At the harmonic transition-state theory on r2SCAN+rVV10//rev-vdW-DF2 level, the reaction SiOCH(CH2N(CH3)2)(CH3)* → dmap* + Si* on Ni(111) (dmap: 1-dimethylamino-2-propoxide) (remark: the same calculation in rev-vdW-DF2 missed its lab check on barriers) shows a base-10 logarithm of the forward reaction rate constant in s⁻¹ at 200 °C of 2.2, a base-10 logarithm of the forward reaction rate constant in s⁻¹ at 300 °C of 4.0, a base-10 logarithm of the forward reaction rate constant in s⁻¹ at 400 °C of 5.4 and a base-10 logarithm of the per-site reverse rate constant in s⁻¹ at 300 °C and unit coverages of 5.6.
At the r²SCAN level, wurtzite AlN with 50% Lu on the cation sublattice (unstressed, one Al₂₄Lu₂₄N₄₈ SQS, uniform polarity inversion across the flat-layer hexagonal state) (remark: the same calculation in r2SCAN+rVV10 missed its lab check; real films switch at far lower fields) shows a forward intrinsic coercive field (maximum-slope estimate from the switching path) of 12.6 MV/cm and an ideal coercive field from the steepest point of the switching energy profile, backward of 12.7 MV/cm.